Simulation summary

At the PBEsol level, GaInO6Sc2 (R3) shows an average electron effective mass of 0.46 m_0.
According to PBE+D4, Zn8SeS3Te4 (I-4m2) has an average electron effective mass of 0.11 m_0.
According to PBE+U, an ultrathin sheet of Br4CdMn (remark: doubtful) has an average electron effective mass of 0.46 m_0.
At the r2SCAN level, Cd3HgSe2S2 (Pm) shows an average electron effective mass of 0.08 m_0.
According to PBE, Zr2SnGeSi2N8 (Pm) has an average electron effective mass of 0.53 m_0.
According to PBEsol, Li9BiSb2 (Immm) (remark: doubtful) has an average electron effective mass of 0.36 m_0.
According to PBEsol, CuAgTi3TeP6O24 (R3) (remark: doubtful) has an average electron effective mass of 6.71 m_0.
According to PBE, Al5AsP3Sb (P1) (remark: doubtful) has an average electron effective mass of 0.32 m_0.
According to PBE+D3, B6BaLi2S12Sr (P1) has an average electron effective mass of 1.83 m_0.
At the PBEsol level, B4PN3 (P-43m) shows an average electron effective mass of 0.35 m_0.
According to PBEsol, Al3GaO12Sc4 (R3) (remark: doubtful) has an average electron effective mass of 1.50 m_0.
According to r2SCAN+rVV10, MoSSe4Te3W3 (Pm) (remark: doubtful) has an average electron effective mass of 0.45 m_0.